crystal, space group, case, method, surface energy [J/m²]
monoclinic NaLaScSbO6, Pc, (10-1)-oriented surface, r2SCAN meta-GGA, 1.4